Calculated properties

compound; system; method; remark; initial-state part of the Zn 2p shift (relative to Zn on Cu's site at charge +1) [eV]
cuprite cuprous oxide; pair made of substitutional Zn on the Cu site and a vacancy on the O sublattice, charge +1, atom: Zn with 1 O at 1.93 Å and 3 Cu at 2.46 to 2.48 Å, part of the defect; r2SCAN ΔSCF; such values missed their lab check, which had only other elements; -0.20